First-principles data

| Formula | Symmetry | Functional | Remark | Result |
|---|---|---|---|---|
| film of Ti5Te4(110) on CaZn2As2(0001) | - | r²SCAN+rVV10 | this method failed a lab check: work of separation | ideal work of separation (W_sep) 0.693 J/m2 |
| interface between Na and GaAs(110) | - | r2SCAN | - | energy per unit interface area -0.727 J/m2 |
| Pm-3m NbIr3(111) on P63/mmc WSe2(0001) | - | r²SCAN+rVV10 with HSE06 band edges | this method failed a lab check: a barrier's change between two metals on one substrate | n-type Schottky barrier height 0.476 eV; p-type Schottky barrier height 0.940 eV |
| YOBr/WTeS heterobilayer | - | r²SCAN+rVV10 with HSE06 band edges | this method failed a lab check: barrier for holes | valence band step from the top layer to the bottom layer 1.99 eV |
| film of Y2BiO2(001) on Cu2ZnSnSe4(100) | - | r²SCAN+rVV10 | - | minimum interfacial distance 2.87 angstrom; interface dipole (ID) -1.31 eV |
| AuIn3O6 | P-1 | r2SCAN | - | formation energy per atom -1.40 eV per atom |
| film of SrTa2O6(001) on Ba2TiO4(10-1), fit 2 | - | r²SCAN+rVV10 | - | ideal work of separation (W_sep) 1.51 J/m2; minimum interfacial distance 1.92 angstrom; interface dipole (ID) 1.14 eV |
| PbS(100) deposited on NaBr(100) | - | r²SCAN+rVV10 with HSE06 band edges | - | valence band step from the substrate to the film 2.74 eV; conduction band step from the substrate to the film -2.16 eV |